Simulation summary

Formula & Symmetry & System & Theory & Remark & Result \\
\hline
reaction Rh(C2H4)2(acac)* → Rh(CH3C(O)CHC(CH2)O)(C2H4)2* + H* on Rh(111) precovered with 10.2 Si per nm² & - & 1.57 nm² cell, acac: acetylacetonate & r²SCAN+rVV10//rev-vdW-DF2 & the same calculation in rev-vdW-DF2 missed its lab check on clean surfaces' barriers; the surface itself rearranges; the slab's lower magnetic state isn't used & transition-state energy relative to the gas-phase reactant -3.17 eV \\
a single Mn adatom at an A step (with a square microfacet) of Au(111) & - & - & transition-state theory on RPBE with r²SCAN+rVV10's prefactor & the same calculation in r2SCAN+rVV10 missed its lab check on barriers & downhill hop rate across the step edge, per path, 25 °C 3.4e+06 s⁻¹; downhill hop rate across the step edge, per path, 100 °C 5e+07 s⁻¹; downhill hop rate across the step edge, per path, 250 °C 1.1e+09 s⁻¹; downhill hop rate across the step edge, per path, 400 °C 5.9e+09 s⁻¹ \\
IrCl(CO)$_{3}$ + SiH$_{2}$Cl$_{2}$ → IrH(SiHCl$_{2}$)Cl(CO)$_{3}$ (gas phase, oxidative addition) & - & - & transition-state theory with Eckart tunneling on ωB97M-V//ωB97X-D3(BJ) & this method missed its lab check on rates; may be far slower at low pressure & log10 of the ratio of reaction rate to collision rate at 100 °C in the high-pressure limit -8.1; log10 of the ratio of reaction rate to collision rate at 200 °C in the high-pressure limit -7.6; log10 of the ratio of reaction rate to collision rate at 300 °C in the high-pressure limit -7.3; log10 of the ratio of reaction rate to collision rate at 400 °C in the high-pressure limit -7.1 \\
otherwise clean Si(001)-2×1 & - & band of the bend of GeH bonded to Ge and two Si (4 modes per cell) at the reacting site before the step H* + H* → H2(g) (at the two atoms of one dimer (Ge-H and Ge-H)), 2.4 nm² cell & rev-vdW-DF2 & not checked against measurements & infrared intensity I$_{⊥}$ (per cell, field perpendicular to the surface plane) 0.1 km/mol \\
ordered In$_{0.25}$Al$_{0.75}$P & P$\bar{4}$3m, No. 215 & Si on the Al site, an ordered alloy, with the pure elements as reservoirs & DFT-HSE06 & not checked against measurements & E$_{form}$ (E$_{F}$ at midgap) 1.23 eV; most stable charge state with the Fermi level at midgap 1 e; formation energy in the +1 charge state with the Fermi level at the valence band maximum 0.03 eV \\
hafnon (hafnium silicate) & - & complex formed by Al on the Si site and P on the Si site, charge -1, spin 1/2, about C1 symmetry, nucleus: O with 1 P at 1.69 Å and 2 Hf at 2.11 to 2.17 Å, 1.69 Å from the atom with the most spin & r²SCAN on HSE06 geometries & this charge is never the stable one; in a test radical the isotropic part was over 25% off the all-electron value & Fermi contact hyperfine coupling a$_{iso}$ of ¹⁷O -156 MHz; axial component of the ¹⁷O hyperfine tensor, (A∥ − A$_{iso}$)/2 -27.1 MHz \\
beta-gallium oxide & - & Tc on the Ga site, charge +1, spin 3/2, on the Ga site with 6 O at a mean 2.00 Å, about Cs symmetry, nucleus: Ga with 4 O at 1.82 to 1.89 Å, 3.36 Å from the atom with the most spin & DD-PBE0 on HSE06 geometries & the isotropic part lacks core polarization & isotropic hyperfine parameter a(⁶⁹Ga) 12.1 MHz; b(⁶⁹Ga) (axial hf term, A∥ = a + 2b) 1.05 MHz \\
a free-standing (201) film of 8 cation layers cut from antipolar orthorhombic (Pbca) ZrO2 & - & indexed on a 10.1 × 5.3 × 5.1 Å cell, with 6 H2O taken up on each face per 75 Å² cell & r²SCAN+rVV10 & not checked against measurements & mean metal–ligand bond distance ⟨d⟩ in metal layer 1 numbered from the surface and averaged over the two faces 2.127 Å; mean metal–ligand bond distance ⟨d⟩ in metal layer 2 numbered from the surface and averaged over the two faces 2.148 Å; mean metal–ligand bond distance ⟨d⟩ in metal layer 3 numbered from the surface and averaged over the two faces 2.151 Å; mean metal–ligand bond distance ⟨d⟩ in metal layer 4 numbered from the surface and averaged over the two faces 2.150 Å \\
HfZrO4 & Pc & Y on Zr's site next to a vacancy of O, on the O site with 1 Hf + 2 Zr neighbours at a mean 2.11 Å, net spin 0 μB at charge -1 and 1 μB at charge -2, in a metastable form at charge -1 & DFT-HSE06 & one charge is never the lowest (negative U); the pair isn't bound at some charges & ε(2-/-) − E$_{v}$ 5.32 eV; E$_{c}$ − ε(2-/-) 0.30 eV \\
AlSb (F-43m) at a substitutional Zn doping level of 5.4×10²⁰ cm⁻³ (Al-site dopant fraction x = 3.12%) & - & periodic array of neutral dopants, at the undoped r2SCAN+rVV10 lattice, no spin-orbit coupling & HSE06 on r²SCAN geometries & not checked against measurements & hole Fermi energy measured down from the top of the valence band 0.173 eV; distance of the Fermi level below the bottom of the conduction band 1.861 eV \\
BP (F-43m) at a substitutional Si doping level of 6.7×10²⁰ cm⁻³ (P-site dopant fraction x = 1.56%) & - & periodic array of neutral dopants, at the undoped r2SCAN lattice, no spin-orbit coupling & HSE06 on r²SCAN geometries & not checked against measurements & change in VBM energy due to doping, with the host atom cores as reference 0.139 eV; unfolded spectral weight of the valence band maximum 93 %; VBM weight on Si 2.7 %; dopant-induced CB edge shift (host-core reference) 0.037 eV; spectral weight retained by the conduction band edge 99 %; Si character at the bottom of the conduction band 0.5 % \\
a shorted capacitor of polar (Pca21) HfO2 (001) between W(110) electrodes & - & 8 cation planes thick, bcc W strained to fit the film, abrupt single-domain model, polarization counted from cubic fluorite, with 1 O added for each outermost cation at its top interface, polarized toward the top interface & HSE06 band edges on the r²SCAN+rVV10 line-up & this method missed its lab check & Schottky barrier for electrons Φ$_{Bn}$ (P away from the contact) 2.19 eV; Schottky barrier for electrons Φ$_{Bn}$ (P toward the contact) 2.20 eV; E$_{F}$ − E$_{V}$ at the interface that the polarisation points away from 3.92 eV; hole barrier height for polarization directed toward the interface 3.92 eV \\